According to PBE, InGaScAlO6 in Cm has a harmonic mean of the directional hole effective masses of 1.915 m₀.

At the PBE+D4 level, a (110)-oriented sphalerite-type CdSe surface (6.5 Å film) shows an ionisation energy of 5.64 eV. Experimentally, CdSe (wurtzite, P63mc) has an ionisation energy of 6.62 eV ((110) face, photothreshold).

According to PBEsol, the neutral H interstitial in MgCdZnS3 in P3m1 (24-atom cell, from the pure elements) has a ΔEf of 1.92 eV.

At the r²SCAN level, a (111)-oriented Cs2SnI6 surface in Fm-3m (13.3 Å film) (remark: doubtful: it includes the strain energy of another functional's geometry) shows a surface energy per unit area of 0.06 J/m^2.

At the PBE level, Mn substituting for Fe (next to 2 Co, 4 Fe and 6 Ni) in Fe2CoNi2 in Cm (25% Mn) shows a DOS spin polarization near EF of -40.05 %, a cell spin magnetic moment of 16.74 μB and a largest local spin magnetic moment μ_spin of 2.945 μB.

According to PBE, a neutral Si vacancy (site 2 of 5) in SnSi5C6 in P3m1 (36-atom cell) has a mean radial shift ⟨Δr⟩ of the defect's first neighbours (negative if inward) of 0.334 angstrom and a maximum change in position of a host atom of 0.383 angstrom.

At the LDA level, a two-dimensional structure of ZrSSe in P-3m1 (2 layers) shows a cleaving energy of 0.20 J/m^2.

At the PBEsol level, a S dopant on an I site in a sheet of LuTlPI (25% S) (remark: doubtful) shows a cell spin magnetic moment of 0.748 μB and a largest local spin magnetic moment μ_spin of 0.097 μB.